| compound | system | theory | isotropic ¹⁴N hyperfine coupling a [MHz] | axial ¹⁴N hyperfine coupling b (A∥ = a + 2b) [MHz] | quadrupole coupling eQVzz/h of ¹⁴N [MHz] | net spin on the atom (in its Voronoi cell) [electrons] |
|---|---|---|---|---|---|---|
| AlN | Zr–S complex (Zr_Al–S_N), charge 0, spin 1, about C3v symmetry, nucleus: N with 4 Al at 1.92 to 1.96 Å and 1 Zr at 2.46 Å, 2.46 Å from the atom with the most spin | DD-PBE0 on HSE06 geometries | -1.29 | -0.69 | 0.41 | 0.068 |